Calculated properties

Calculations on HfWS2Se2 (P-3m1) with r2SCAN+rVV10 yield a formation energy from the elements of -1.07 eV per atom.
Calculations on KAlSe2 (I-42d) (at 4 gigapascals) with GW (G0W0 from r2SCAN) yield a theoretical Eg (direct) of 4.527 eV.
Calculations on In5GaSe6 (Cm) with r2SCAN+D3(BJ) yield a conduction-band effective mass of 0.12 m₀.
With PBE0, we obtain for GeI3F (Pnma) (at 4.5 gigapascals) a theoretical Eg (direct) of 3.329 eV.
With DFT-r2SCAN, we obtain for Zn6SnSSe6 (R3m) a theoretical energy band gap of 1.26 eV.
With SevenNet-l3i5+D3(BJ) (machine-learned potential), we obtain for MgCd2Zn2O5 (P1) (P1 ordering) a formation energy from the elements of -1.50 eV per atom.
Calculations on Zn2HgTe3 (P1) (+2.4% uniaxial strain along [001]) with DFT-r2SCAN yield a distance from mercury to the furthest atom in its first coordination sphere of 3.045 angstrom and an average lateral strain of -0.859 %.
With rev-vdW-DF2, we obtain for HfTaC2 (R-3m) ((10-10)-plane biaxial strain: -2%) a mean density of states in a window of roughly ±0.2 eV centred on EF of 0.261 states/eV per atom, a mean Fermi speed of 7.639 10⁵ m/s, an energy difference ΔE with respect to the unstrained lattice of 19.25 meV atom⁻¹ and an average in-plane stress (tensile positive) of -13.85 GPa.
With LAK, we obtain for Mg3Hg2Se5 (I-4m2) a theoretical Eg (direct) of 1.184 eV.
With DFT-PBEsol, we obtain for PbZn4Te5 (R-3m) (at 2 gigapascals) (remark: doubtful) a mean density of states in a window of roughly ±0.2 eV centred on EF of 0.291 states/eV per atom.
Calculations on V2Au (C2/m) ((100)-plane biaxial strain: -0.5%) with SevenNet-0 (machine-learned potential) yield an energy difference ΔE with respect to the unstrained lattice of 0.284 meV atom⁻¹ and an average in-plane stress (tensile positive) of -0.623 GPa.
With r2SCAN+D3(BJ), we obtain for C4H6N6O3 (C2/c) (at 1 gigapascals) a theoretical energy band gap of 2.46 eV.
Calculations on HgZnS2 (P6_3mc) with Stillinger-Weber (force field) yield a compression modulus of 87 GPa.
Calculations on Mn4CoIr7Al4 (P-43m) with DFT-PBEsol yield a formation energy from the elements of -0.52 eV per atom.
With DFT-PBEsol, we obtain for MoAl8 (I4/mmm) a mean density of states in a window of roughly ±0.2 eV centred on EF of 0.501 states/eV per atom.
With DFT-r2SCAN, we obtain for Ga2SeSTe (Cc) (sheared by +4.5% between the [010] and [001] axes) a theoretical Eg (direct) of 2.208 eV.
Calculations on Hg3STe2 (Imm2) with DFT-PBEsol (remark: without LO-TO splitting) yield a highest phonon wavenumber at q = 0 (without LO–TO splitting) of 244 cm-1.
Calculations on InScCl6 (C2) with r2SCAN+D3(BJ) (remark: doubtful) yield a directionally averaged hole effective mass (harmonic mean) of 1.946 m₀.
With DFT-r2SCAN, we obtain for Zr2CoNiSb2 (P-4m2) a cell volume per atom of 18.8 A^3/atom.
With MS-B86bl, we obtain for RbKZnS (F-43m) (remark: doubtful) a conduction-band effective mass of 0.56 m₀.
Calculations on Sr3V2Se7 (I4/mmm) (at 1.5 gigapascals) with DFT-r2SCAN yield a magnetic moment of 0.19 μB/atom.
With DFT-PBEsol, we obtain for PtSeO4 (Cmcm) (at 2.5 gigapascals) (remark: doubtful: the gap is so narrow that the bands may be inverted) a directionally averaged hole effective mass (harmonic mean) of 1.915 m₀.
With PET-OMAD-S (machine-learned potential), we obtain for NiPt3Si8 (Pm-3m) (-1.2% biaxial strain in the (110) plane) an energy difference ΔE with respect to the unstrained lattice of 1.989 meV atom⁻¹ and an average in-plane stress (tensile positive) of -1.762 GPa.
Calculations on RaAs2O6 (P-31m) ([1-100] axis strained uniaxially by +0.8%) with DFT-r2SCAN (remark: doubtful) yield a directionally averaged hole effective mass (harmonic mean) of 2.253 m₀.